formula & space group & case & theory & EA [eV] \\
\hline
In₅NP₄(11-20) surface & R3m, No. 160 & 6.1 Å thick & r²SCAN & 4.33 \\
InScSe₂(11-20) surface & R-3m, No. 166 & 7.7 Å thick & r²SCAN & 3.53 \\